compound & space group & functional & B$_0$ [GPa] \\
\hline
tetragonal Sc$_3$Co$_2$Ru & P4/mmm & r2SCAN & 112 \\